DFT results

Tl₂KCsCl₄ in P2/m, #10
functional: r2SCAN+rVV10
number of electrons in occupied 5p states per Cs atom: 6.0
occupied Cs 5p band centre relative to the VBM: -6.86 eV
number of electrons in occupied 3p states per K atom: 6.0
occupied K 3p band centre relative to the VBM: -12.35 eV
number of electrons in occupied 6s states per Tl atom: 1.9
occupied Tl 6s band centre relative to the VBM: -3.29 eV

Zn₄Zr₉O₃ in P6₃/mmc, #194
functional: r²SCAN
number of electrons in occupied 4d states per Zr atom: 3.1
zirconium 4d band centre (filled states only, Fermi level at zero): -1.86 eV
number of electrons in occupied 3d states per Zn atom: 9.9
zinc 3d band centre (filled states only, Fermi level at zero): -7.16 eV
number of electrons in occupied 2p states per O atom: 4.8
oxygen 2p band centre (filled states only, Fermi level at zero): -7.24 eV